Calculated properties

Crystal, Symmetry, Method, λ_dip (reflectance) [nm], R at the reflectance dip [%]
RhTiTe₄, "C2/m, no. 12", r²SCAN+rVV10, 520, 42
Sr2P, R-3m, r²SCAN+rVV10, 650, 18
NbCoCuAl, "F4̄3m, no. 216", DFT (r2SCAN), 390, 47
La₂RhGa, "P2₁/m, no. 11", DFT (r2SCAN), 540, 48